Computed values

r²SCAN+rVV10//rev-vdW-DF2 gives MoO(NH)(OH)Cl on β-Mo2N(001) with both Mo and N atoms in the terminating layer (remark: the same calculation in rev-vdW-DF2 missed its lab check) a formation energy relative to Mo(s), HCl(g), NH3(g), H2O(g) and H2(g) of -5.14 eV.
RPBE//rev-vdW-DF2 predicts that Co(Me-amd) adsorbed on Co/Si-terminated CoSi2(110) (Me-amd: N,N'-dimethylacetamidinate) (remark: the same calculation in rev-vdW-DF2 missed its lab check) has an E_f (vs. Co(s), CH4(g), NH3(g), H2(g)) of 3.94 eV.
r²SCAN+rVV10//rev-vdW-DF2 gives CH3C(O)CC(CH3)O adsorbed on Al-terminated RuAl(100) (remark: the same calculation in rev-vdW-DF2 missed its lab check) a formation energy relative to CH4(g), H2O(g) and H2(g) of 3.80 eV.
HISS predicts that hydrogen interstitial close to the amorphous Al2O3/amorphous InGaZn4O7 interface (1.5 Å from interface 2 in a-Al2O3, bonded to 1 O for q = +1 and to 2 Al for q = -1, EF at the VBM of a-InGaZn4O7, relative to H2 molecules) (remark: one site in one model; its depth differs with its charge; not checked against measurements) has a formation energy for a defect charge of +1 of -3.55 eV.